Computed values

Zn4S3Se (Cm), (010) surface, 3.9 Å film / r²SCAN+rVV10 / ionization potential 6.32 eV
rocksalt PbSe, (001) facet, 18.3 Å thin film / RPBE / ionization potential 4.27 eV
ordered SnS0.5Se0.5 (R-3m), (11-20) facet, 4.1 Å thin film / PBEsol / ionization potential 4.86 eV
Sb2Se2Te (R3m), atomically thin sheet, 3 monolayers / HSE06@PBE (remark: doubtful) / ionization potential 5.43 eV
ferroelectric LiNbO3 (R3c), (11-20) facet, 7.7 Å thin film / vdW-DF-cx / ionization potential 7.07 eV
Al2O3 (R3m), (11-20) facet, 4.5 Å thin film / HSE06 / ionization potential 7.45 eV
LaZnSbO, slab model of the (100) surface, thickness ≈ 8 Å, indices referred to the ordered cell, P substituted for the outermost Sb / WC / ionization potential 2.79 eV
NiBr2 (R-3m), atomically thin sheet, 3 monolayers / PBE+D3(BJ) / ionization potential 5.91 eV